DFT results

B-substituted 4H-SiC (P63mc, 2.08% of C atoms replaced, dopant density 1.0×10²¹ cm⁻³), r2SCAN cell dimensions of the dopant-free crystal, periodic neutral dopants, k site 4-fold coordinated by Si, local point group 3m, spin-orbit effects excluded | DFT-r2SCAN (remark: not checked against measurements; another form is close in energy, and other methods may prefer it) | Bloch character of the unfolded band at the Fermi energy: 61 % | B-projected weight of the band at EF: 14 % | fraction of the band on the replaced host atom prior to doping, at the Fermi surface: 1.5 %
c-Si (Fd-3m) at a substitutional Tl doping level of 7.7×10²⁰ cm⁻³ (atomic fraction 1.56%), periodic charge-neutral doping, pristine r2SCAN lattice constants, SOC not included | TASK on r2SCAN geometries (remark: not checked against measurements) | Bloch character of the unfolded band at the Fermi energy: 67 % | Tl-projected weight of the band at EF: 12 % | fraction of the band on the replaced host atom prior to doping, at the Fermi surface: 1.6 %
SiGe (F-43m) with 6.25% of the Si atoms replaced by Tl (1.5×10²¹ cm⁻³), neutral dopants arranged periodically in an ordered alloy, fixed undoped r2SCAN cell, without spin-orbit interaction | HSE06 on r2SCAN geometries (remark: not checked against measurements) | Bloch character of the unfolded band at the Fermi energy: 62 % | Tl-projected weight of the band at EF: 10 % | fraction of the band on the replaced host atom prior to doping, at the Fermi surface: 2.5 %
SnO2 (tetragonal, P42/mnm) with 3.12% H occupancy of the O site (1.7×10²¹ cm⁻³), periodic charge-neutral doping, pristine r2SCAN lattice constants, SOC not included | TASK on r2SCAN geometries (remark: not checked against measurements) | Bloch character of the unfolded band at the Fermi energy: 65 % | H-projected weight of the band at EF: 0.8 % | fraction of the band on the replaced host atom prior to doping, at the Fermi surface: 1.5 %
ZnO (space group P63mc) doped with 1.2×10²¹ cm⁻³ Nb (2.78% of the Zn sublattice), periodic array of neutral dopants, at the undoped r2SCAN lattice, site symmetry m, no spin-orbit coupling | DFT-r2SCAN (remark: not checked against measurements; another form is close in energy, and other methods may prefer it; dopant states pin the Fermi level, so the carrier count is an estimate) | conduction-band spectral weight after unfolding, at the energy one electron per impurity atom would reach: 74 % | Nb contribution to the conduction band at the energy reached by filling it with one electron per dopant: 17 % | conduction-band character from the original atom on the dopant site before substitution, at the one-electron-per-dopant Fermi level: 1.2 %
Si3Ge (space group P-4m2) in which In replaces 2.08% of the Si atoms (7.5×10²⁰ cm⁻³), ordered alloy, periodic array of neutral dopants, site beside 2 Si and 2 Ge, at the undoped r2SCAN lattice, site symmetry mm2, no spin-orbit coupling | LAK on r2SCAN geometries (remark: not checked against measurements; another form is close in energy, and other methods may prefer it) | Bloch character of the unfolded band at the Fermi energy: 68 % | In-projected weight of the band at EF: 9.7 % | fraction of the band on the replaced host atom prior to doping, at the Fermi surface: 1.4 %
InGaZnO4 (R3m) with Ta on 25% of the Ga sites (3.1×10²¹ cm⁻³), crystal with Ga and Zn in separate layers, periodic array of neutral dopants, at the undoped r2SCAN lattice, no spin-orbit coupling | HSE06 on r2SCAN geometries (remark: not checked against measurements; dopant states pin the Fermi level, so the carrier count is an estimate) | spectral weight kept by the unfolded band (conduction band, at the level that 2 electrons per dopant would reach): 72 % | share of the band on Ta (conduction band, at the level that 2 electrons per dopant would reach): 15 % | share of the band on the replaced atom before doping (conduction band, at the level that 2 electrons per dopant would reach): 4.5 %
H-doped β-Ga2O3 (C2/m, 2.78% of O sites substituted, 1.6×10²¹ cm⁻³), neutral impurity under periodic boundary conditions, site surrounded by 3 Ga (1 being tetrahedral), site-symmetry group m (Cs), cell held at the undoped r2SCAN lattice, without spin-orbit coupling | TASK on r2SCAN geometries (remark: not checked against measurements; another form is close in energy, and other methods may prefer it) | Bloch character of the unfolded band at the Fermi energy: 70 % | H-projected weight of the band at EF: 0.6 % | fraction of the band on the replaced host atom prior to doping, at the Fermi surface: 1.4 %
4H-SiC (P63mc) with Al on 6.25% of the Si sites (3.0×10²¹ cm⁻³), periodic array of neutral dopants, site beside 4 C (hexagonal), at the undoped r2SCAN lattice, site symmetry 3m, no spin-orbit coupling | LAK on r2SCAN geometries (remark: not checked against measurements; another form is close in energy, and other methods may prefer it) | Bloch character of the unfolded band at the Fermi energy: 66 % | Al-projected weight of the band at EF: 7.6 % | fraction of the band on the replaced host atom prior to doping, at the Fermi surface: 1.8 %
3C polytype of SiC (F-43m) with antimony substituting for 6.25% of the carbon at a dopant density of 3.0×10²¹ cm⁻³, periodic charge-neutral doping, pristine r2SCAN lattice constants, SOC not included | LAK on r2SCAN geometries (remark: not checked against measurements) | Bloch character of the unfolded band at the Fermi energy: 65 % | Sb-projected weight of the band at EF: 10 % | fraction of the band on the replaced host atom prior to doping, at the Fermi surface: 1.4 %
SnO2 (P42/mnm) with As on 4.17% of the Sn sites (1.1×10²¹ cm⁻³), periodic array of neutral dopants, at the undoped r2SCAN lattice, no spin-orbit coupling | LAK on r2SCAN geometries (remark: not checked against measurements) | Bloch character of the unfolded band at the Fermi energy: 65 % | As-projected weight of the band at EF: 15 % | fraction of the band on the replaced host atom prior to doping, at the Fermi surface: 2.3 %
c-Si (Fd-3m) at a substitutional Te doping level of 9.2×10²⁰ cm⁻³ (atomic fraction 1.85%), periodic charge-neutral doping, pristine r2SCAN lattice constants, SOC not included | TASK on r2SCAN geometries (remark: not checked against measurements) | Bloch character of the unfolded band at the Fermi energy: 66 % | Te-projected weight of the band at EF: 14 % | fraction of the band on the replaced host atom prior to doping, at the Fermi surface: 1.9 %